Simulation summary

orthorhombic NbIrB3 (Cmcm) by r2SCAN => magnetic moment per atom 0.0 μB per atom